Simulation summary

Within DFT-r2SCAN, $\mathrm{P_{O}}$ in monoclinic Ga$_{2}$O$_{3}$ (Wyckoff letter i, multiplicity 4, bonded to 3 Ga, mean bond length 1.87 Å) is found to have a nearest-neighbour P–O distance, charge state +7 of 1.54 Å, a phosphorus displacement from the lattice site in the +7 charge state of 2.56 Å and a phosphorus displacement from the lattice site in the +5 charge state of 1.71 Å.
Within DFT-r2SCAN, $\mathrm{P_{O}}$ in quartz (SiO$_{2}$) [P3$_{2}$21, trigonal] (remark: this charge state isn't settled) is found to have a nearest-neighbour P–O distance, charge state +4 of 1.73 Å and a phosphorus displacement from the lattice site in the +4 charge state of 1.52 Å.
Within DFT-r2SCAN, $\mathrm{P_{Ta}}$ in ferroelectric LiTaO$_{3}$ [R3c, rhombohedral] is found to have a nearest-neighbour P–O distance, charge state +4 of 1.51 Å, a phosphorus displacement from the lattice site in the +4 charge state of 0.69 Å, a nearest-neighbour P–O distance, charge state +2 of 1.52 Å, a phosphorus displacement from the lattice site in the +2 charge state of 0.70 Å, a nearest-neighbour P–O distance, charge state 0 of 1.54 Å and a phosphorus displacement from the lattice site in the 0 charge state of 0.51 Å.